First-principles data

Within mTASK, NaTl₂AlF₆ (Fm-3m) is found to have an electron effective mass m* of 0.56 m₀. PGaSO₆ (P312) was studied in r2SCAN, where its electron effective mass m* equals 0.54 m₀. Sr₂SbSnP (P2₁/m) was studied in rMS-RPBEl, where its electron effective mass m* equals 0.19 m₀. In₃AlAs₃Sb (Pmm2) was studied in r2SCAN, where its electron effective mass m* equals 0.03 m₀.